When Li14P2O3N6 (space group P-3, #147) is calculated with HSE, the computed band gap is 5.2 eV. We ran HSE on Tl2Mn3Te6 (space group C2/m) and found that its computed band gap is 0.0 eV. When K2Ca2BiSb (space group P4mm, #99) is calculated with HSE, the computed band gap is 1.8 eV. When C24H12Cl4O8S8 (space group C2/m) is calculated with HSE, the computed band gap is 0.8 eV. We ran HSE on AgTaWO6 (space group P-31c, #163) and found that its computed band gap is 3.0 eV. We ran HSE on chalcopyrite MgSnAs2 (space group I-42d, #122) and found that its computed band gap is 1.3 eV. When C15H15NO6S (space group P-1, #2) is calculated with HSE, the computed band gap is 3.4 eV. We ran r²SCAN on Fe2Pd9In (space group P4/mmm) and found that its computed band gap is 0.0 eV. When melilite-type Ba2CoSi2O7 is calculated with HSE, the computed band gap is 4.7 eV. We ran r²SCAN on YbP2O6 (space group Cc) and found that its computed band gap is 0.2 eV. When Mg4Pd2Ag3 (space group P-3m1, #164) is calculated with r²SCAN, the computed band gap is 0.0 eV. We ran r²SCAN on MgRh2B2 (space group I4/mmm) and found that its computed band gap is 0.0 eV.